DFT results

According to TASK on r2SCAN+rVV10 geometries, Nb-doped 2H-MoTe2 (P63/mmc) with 2% of Mo sites substituted (2.6×10²⁰ cm⁻³) (bulk layered crystal, periodic array of neutral dopants, at the undoped r2SCAN+rVV10 lattice, no spin-orbit coupling) (remark: the same calculation in HSE06 missed its lab check) has a shift of the absorption onset to higher energy on adding as many holes to the rigid bands of the undoped host of 0.056 eV, a conductivity effective mass of the undoped host with the same number of holes in the rigid-band model of 1.09 m₀ and an unscreened plasma energy E_p for an equal density of holes in the frozen band structure of the undoped crystal of 0.572 eV.

At the DD-r2SCAN level, a Zr–vacancy defect pair (Zr(Y)–Va(Y)) in C-type Y2O3 (in its lowest form at each charge) (remark: not checked against measurements) shows a min eig(P_ij), elastic dipole tensor, q = -2, E_F − E_VBM = 0 (positive for expansion) of -2.4 eV, a P_2 (principal elastic dipole components ordered P_1 ≤ P_2 ≤ P_3, positive = expansive), q = -2, E_F = E_VBM of 1.4 eV and a maximum eigenvalue of the elastic dipole tensor P_ij for q = -2 and E_F = E_VBM (positive = expansive) of 10.6 eV.

At the PBEsol on r2SCAN geometries level, vacancy-assisted Pd migration in AlRh in Pm-3m, cubic (on Rh's site, paired with a vacancy of Rh, rich limits set by the pure elements or spontaneous vacancies, ignoring other compounds) (remark: the same calculation in r2SCAN missed its lab check; an upper bound; diffusion in real samples may be far faster) shows a Q with thermal equilibrium vacancies (Rh-rich limit) of 5.29 eV and a Q with thermal equilibrium vacancies (Al-rich limit) of 3.36 eV.

According to r2SCAN meta-GGA, a Ga atom (bonded to 4 O; 3.63 Å from the defect) at interstitial H (charge -1; as H on metal; nearest metals Zn at 1.8 Å, Ga at 1.8 Å, Zn at 2.2 Å, Zn at 2.5 Å and Zn at 2.7 Å) in amorphous indium gallium zinc oxide with an atomic ratio of In:Ga:Zn = 1:1:4 (remark: not checked against measurements; a learned potential made the glass; usually not the lowest form at this charge; without the cell's charged background, about 0.2 eV higher per unit of positive charge; with the core hole its sign may differ) has a Ga 1s binding energy shift without final-state effects, relative to the Ga average in the defect-free film of -0.10 eV and a Ga 1s binding energy shift in the initial-state approximation, relative to the same atom without the defect of 0.03 eV.

According to HSE06 on r2SCAN geometries, a Ga atom (bonded to 5 O; 3.47 Å from the defect) at interstitial H (charge -1; as a hydroxyl; nearest metals Zn at 2.3 Å, In at 2.4 Å, In at 2.5 Å, In at 3.0 Å and In at 3.2 Å) in amorphous indium gallium zinc oxide with an atomic ratio of In:Ga:Zn = 3:1:1 (remark: such values missed their lab check; a learned potential made the glass; it may ionize in a larger cell; metals trap two of the electrons, and in HSE06 such forms are almost never as stable as charge +1) has a NQCC C_Q for Ga-71 of 21.6 MHz.

At the HSE06 ΔSCF on r2SCAN+rVV10 geometries level, a surface Hf atom (bonded to 4 O, and to 2 O of the adsorbate; 0.8 Å below the adsorbate-free surface's top heavy atom) beside intact adsorbed Mo(CO)6 on bare monoclinic HfO2(001) (coverage 0.95 per nm²) (remark: its lab check passed, but had no case like this; the surface is metastable, as it has a lower form; a bond of the surface opens; less sure, as electrons probably drifted into a level that the hole pulls down; less sure for a transition metal in a compound) shows a Hf 4f7/2 core-level shift with respect to the substrate line of 0.20 eV.

According to HSE06 hybrid DFT, a F–N defect pair (F(O)–N(O)) in rutile GeO2 in P4_2/mnm, tetragonal (charge +1, spin 1/2, about C2v symmetry, nucleus: Ge with 5 O at 1.86 to 1.88 Å and 1 N at 1.97 Å, 1.97 Å from the atom with the most spin) (remark: the isotropic part lacks core polarization) has a ⁷³Ge principal hyperfine coupling constant of smallest magnitude of 12.0 MHz, a ⁷³Ge A-tensor principal component (second largest in magnitude) of 12.1 MHz and a largest-magnitude principal value of the ⁷³Ge hyperfine tensor of 13.3 MHz.

At the ωB97M-V/SMD//B3LYP-D4 level, the aqueous-phase reaction Ge(SiH3)2(OH)-GeH3 + HF2⁻ (Ge–Ge cleavage, SiGe cluster model) (3 further explicit waters, etchant at 1 mol/L, direct path with no adduct) (remark: this method missed its lab check; ωB97M-V's barriers for Ge and SiGe are far above those from measured etch rates) shows a gas-phase electronic term ΔE‡_gas of the Gibbs energy of activation at 25 °C of -1.4 kJ mol⁻¹, a ΔΔG‡_solv (continuum model, 25 °C) of 72.0 kJ mol⁻¹, a zero-point energy contribution to the Gibbs free energy of activation at 25 °C of -1.5 kJ mol⁻¹ and a thermal enthalpy part of the Gibbs energy barrier at 25 °C of -1.2 kJ mol⁻¹.

According to r2SCAN+rVV10, the etch step Cl2(g) → 2 Cl (near the surface, with no covalent bond to it), with none of the surface's bonds parted (the first reaction of Cl2 near the C-C dimer bond of (*C)2(*CH)CH) on diamond(100)(2×1) with each dimer atom capped by one H (1.01 nm² cell) (remark: its electronic state is in doubt) has a Cl–Cl distance at the saddle point, bond broken by the reaction of 3.45 angstrom and a lower bound on the imaginary frequency of the first-order saddle point of 290 cm-1.

At the ωB97M-V/SMD//B3LYP-D4 level, the Ga(OH)2(H2O)-PH2 + H2O2 reaction in water (Ga–P bond oxidation, cluster model of GaP) (no further explicit waters, etchant at 1 mol/L, an alternative to the lowest path found, multistep oxidation) (remark: this method missed its lab check; probably too high, as this functional overestimates saddles with a long O-O bond; the metal has fewer neighbors than in many solids, so may react far more easily than its film; the metal may hold too few waters; ωB97M-V's barriers on metals are below measured ones) shows a Gibbs energy of activation at 25 °C taken as the largest increase from the reactants or any preceding minimum of 99.6 kJ mol⁻¹.

According to r2SCAN+rVV10, the reaction O-H* + O-SnCl3* → (O)2SnCl2* + HCl (later ligand exchange; following O-H* + SnCl4 → O-SnCl3* + HCl; the grafted Sn is bonded to one O and one OH of the surface) on amorphous SiO2 with 4.1 OH/nm² (1.45 nm² cell) (remark: one patch of a glass that a learned potential made) has a Bader charge of reacting O (TS) of -1.44 e, a Bader charge of reacting H (TS) of 0.58 e, a Bader charge of reacting Sn (TS) of 2.31 e and a Bader charge of reacting Cl (TS) of -0.66 e.

At the r2SCAN meta-GGA level, nitrogen vacancy near the interface of (0001)-oriented GaN with Al2SiO5 (0.8 Å into the GaN from interface 2, the N face, (000-1), of GaN against Al2SiO5, total charge +1, reaction: among the atoms of the N vacancy + H2, a step that breaks Ga-H and Si-H and forms Ga-H and Si-H) (remark: one path at one site in one model; not checked against measurements) shows an energy change of the reaction (products minus reactants) of 0.00 eV.

At the r2SCAN+rVV10 level, the reaction Ge-Ge + H2 → Ge-H + H-Ge of one molecule with one Ge-Ge bond in GeSe glass (at one 2.52 Å bond picked as typical, with the attacked Ge bonded to 4 Ge, and the leaving Ge to 2 Se and 2 Ge at angles of 85°, 114° and 120° to the bond) (remark: a learned potential made the glass; other bonds change too) shows a ZPE correction to the reaction energy (from the gas-phase molecule and pristine glass) of 0.13 eV.

According to RPBE, an ordered alloy formed by replacing 1 out of every 16 Ge atoms with Bi in Ge in Fd-3m, cubic (neutral Ge15Bi cell of symmetry F-43m, in tension along [111], other stresses relaxed) has a tensile Cauchy stress σ at a strain of 20% of 7.07 GPa.

According to optB88-vdW//rev-vdW-DF2, the reaction Co(iPr-dad)2* → Co(iPr-dad)* + iPr-dad* on Co/Si-terminated CoSi(100) precovered with 15.4 Si per nm² (1.56 nm² cell, iPr-dad: 1,4-diisopropyl-1,4-diazabutadiene) (remark: this method puts whole depositions too far uphill; the surface itself rearranges; an adsorbed state may be short-lived; the layer rearranges into a higher form than its reference, and a lower one may exist; the layer is metastable) has a reaction energy with each species adsorbed separately of -2.32 eV.

According to r2SCAN meta-GGA, an N vacancy near the interface of Si3N4 on the polar faces of Al0.25Ga0.75N (0.8 Å into the Al0.25Ga0.75N from interface 2, the N face, (000-1), of Al0.25Ga0.75N against Si3N4, total charge +1, reaction: the N vacancy + H2 → 2 H on its cations) (remark: one path at one site in one model; the start was held apart, and is no minimum; the H2 is bound to the site; the path dips below its end; not checked against measurements) has an energy change of the reaction (products minus reactants) of -1.29 eV.

According to DD-PBE0 on HSE06 geometries, a Pt-on-Si substitution in 3C-SiC in F-43m, cubic (3C polytype, charge 0, spin 1, about Cs symmetry) (remark: the ground state is unsure) has a total spin population on the C atoms of 1.08 electrons, a total spin population on the Pt atoms of 0.56 electrons and a total spin population on the Si atoms of 0.35 electrons.

At the harmonic transition-state theory on rev-vdW-DF2 level, the reaction HCOOH* → HCOO* + H* on Ru(0001) precovered with 1.3 hfac per nm² (1.59 nm² cell, hfac: hexafluoroacetylacetonate) (remark: this method missed its lab check on clean surfaces' barriers; an adsorbed state may be short-lived) shows a log10 of the forward rate constant in s⁻¹ at 200 °C of 9.4, a log10 of the forward rate constant in s⁻¹ at 300 °C of 10.1 and a log10 of the forward rate constant in s⁻¹ at 400 °C of 10.6.

At the r2SCAN meta-GGA level, a Ga atom (bonded to 5 O; 3.23 Å from the defect) at an O vacancy with one H 2.2 Å away (charge -1; as H on metal; the missing O was bonded to 2 Ga and 1 Zn; the metals nearest to the vacant site are Ga at 1.4 Å, Ga at 1.6 Å, Zn at 2.4 Å, Ga at 2.7 Å and Zn at 3.1 Å) in amorphous ternary oxide containing gallium and zinc in a mole ratio of 5 to 1 (remark: not checked against measurements; a learned potential made the glass; metals trap two of the electrons; without the cell's charged background, about 0.2 eV higher per unit of positive charge; with the core hole its sign may differ) shows a Ga 1s binding energy shift without final-state effects, relative to the Ga average in the defect-free film of -0.46 eV and a Ga 1s binding energy shift in the initial-state approximation, relative to the same atom without the defect of -0.16 eV.

According to HSE06 ΔSCF on r2SCAN geometries, a Zn atom (neighbours O at 1.94, 1.98 and 1.99 Å; H at 1.64 Å; nearest metal Zn at 2.80 Å; 1.64 Å from the defect) at an O vacancy holding one H (charge -1; as H on metal; the missing O was bonded to 1 In and 3 Zn; nearest metals Zn at 1.9 Å, Zn at 2.0 Å, Zn at 2.1 Å, In at 2.2 Å and Zn at 3.1 Å) in amorphous In-Zn oxide (In:Zn = 1:3) (remark: not checked against measurements; a learned potential made the glass; it may ionize in a larger cell; metals trap two of the electrons, and in HSE06 such forms are almost never as stable as charge +1; without the cell's charged background, about 0.2 eV higher per unit of positive charge) has a Zn 2p BE shift vs. mean Zn BE of the defect-free film of -0.01 eV.

According to LC-ωPBE-D3(BJ)/SMD//B3LYP-D4 with no outer waters, the aqueous equilibrium [TiO(C2H3O2)(OH)3(H2O)]²⁻ + C2H4O2 ⇌ [TiO(C2H3O2)2(OH)2]²⁻ + 2 H2O (ligand, in any protonation state: acetate) (remark: not checked against measurements, and ωB97M-V/SMD's mean absolute error on binding constants is 9.3 log units) has a log K_eq at 25 °C of 8.7.

According to r2SCAN meta-GGA, an O vacancy–N complex near the amorphous Al2O3/bixbyite In2O3(001) interface (0.1 Å into the amorphous Al2O3 from interface 1) (remark: one site in one model; includes a wider rearrangement of the stack; the defect moves or rebonds away from this site; not checked against measurements) has a binding energy E_b referenced to an isolated N atom, positive for a bound state, with the defect charge unchanged at +1 of 3.33 eV.

At the HSE06 + one-dimensional multiphonon theory level, Ge on Si's site next to interstitial Si in diamond cubic Si in Fd-3m (net spin 1 μB at charge +1 and 0 μB at charge 0, in a metastable form at charge +1) (remark: it has rearranged away from the named sites; one charge is never the lowest (negative U); from an extrapolated curve; such values missed their lab check badly, and real capture can be far faster) shows a hole trapping cross-section at room temperature, direct multiphonon mechanism, trap charge 0 before capture of 4.1e-14 cm², a hole trapping cross-section at 150 K, direct multiphonon mechanism, trap charge 0 before capture of 6.5e-14 cm², a hole trapping cross-section at 450 K, direct multiphonon mechanism, trap charge 0 before capture of 3e-14 cm², a nonradiative hole capture coefficient at room temperature, direct multiphonon emission, for a centre initially in charge state 0 of 6.4e-07 cm³/s and an E_a of the hole-capture cross-section σ_p(T) around 300 K (initial charge state q = 0) of -0.02 eV.

At the DD-PBE0 level, hydrogen interstitial (H_i) in amorphous In-Si oxide with In:Si = 14:1 (mean over sites) (remark: a learned potential made the glass; leaves out levels buried in the valence band, so may be too shallow) shows a position of the filled H Kohn–Sham state relative to the CBM at charge -1 of -2.19 eV.

According to HSE06 ΔSCF on r2SCAN geometries, a Ga atom (neighbours O at 1.78, 1.79, 1.83 and 1.93 Å; nearest metal In at 3.02 Å; 2.43 Å from the defect) at interstitial H (charge +1; as a hydroxyl; nearest metals Ga at 2.2 Å, Ga at 2.4 Å, Ga at 2.7 Å, Ga at 2.7 Å and Ga at 2.8 Å) in amorphous ternary oxide containing indium and gallium in a mole ratio of 1 to 2 (remark: not checked against measurements; a learned potential made the glass; includes a lasting rearrangement of the glass; without the cell's charged background, about 0.2 eV higher per unit of positive charge) has a Ga 2p BE shift vs. mean Ga BE of the defect-free film of 0.04 eV.

According to r2SCAN+rVV10//rev-vdW-DF2, TaI5 adsorbed on Al-terminated Al3Ta(110) precovered with 17.2 Al per nm² (1.4 nm² cell) (remark: the same calculation in rev-vdW-DF2 missed its lab check on clean surfaces; the surface itself rearranges; an adsorbed state may be short-lived) has an adsorption energy penalty vs. the clean surface (positive = weaker binding) of 0.88 eV.

At the rev-vdW-DF2 level, the band of the umbrella of CH3 bonded to N (6 modes per cell) at the reacting site after the step N-H* + Hf(NMe2)4 → N-Hf(NMe2)3* + HNMe2 on amorphous Si3N4 surface terminated with 4.3 NH2 and 4.3 NH groups per nm² (1.2 nm² cell) (remark: not checked against measurements; one small patch, and a learned potential made the glass; the product may have lower forms) shows an IR intensity per cell from the dynamic dipole normal to the surface of 1.5 km/mol.

At the r2SCAN+rVV10 level, initially bare amorphous InGaZnO4, after replacing 7.7 O per nm² by S (1.16 nm² cell) (remark: a rebuilt layer, which a real surface needn't reach; one patch of a glass that a learned potential made; the slab may be too thin) shows a mean net Bader charge before modification, lifted surface Zn atoms bonded to 3 added S atoms of 1.33 e and a mean Bader charge after the modification, lifted surface Zn bonded to 3 S of the added atoms of 1.04 e.

According to DFT (PBEsol), Zr_W at a ⟨100⟩-type edge dislocation in W in Im-3m, cubic (Burgers vector ⟨100⟩, line along ⟨011⟩, glide plane (011), one defect per 8.9 Å of line) has a shortest interatomic distance to Zr in the bulk crystal of 2.77 angstrom and a net charge on the zirconium atom from Löwdin population analysis, in the bulk of -0.08 e.

At the r2SCAN meta-GGA level, a Ga–Ge defect pair (Ga(Al)–Ge(Al)) in corundum (Al2O3) (charge +1, atom: Ge with 6 O at 1.86 to 1.95 Å, part of the defect) shows a ground-state Bader charge of Ge of 2.52 e.

According to TASK on r2SCAN geometries, zinc-blende SiC (3C, F-43m) containing 7.6×10²⁰ Zn atoms/cm³ in place of 1.56% of the Si atoms (periodic array of neutral dopants, at the undoped r2SCAN lattice, no spin-orbit coupling) (remark: not checked against measurements; one dopant per cell can't show mixed charge states) has a number of delocalized host-band carriers per dopant atom of 0.00.

According to r2SCAN meta-GGA, Li on Ta's site in amorphous Ta50N32O18 (mean over sites) (remark: not checked against measurements; a learned potential made the glass) has a substitution energy relative to bulk Li and bulk Ta of -0.39 eV.